formula; space group; theory; largest spin moment on one atom [μB]
TaCrN2; P4/mmm; hybrid DFT (HSE06); 2.939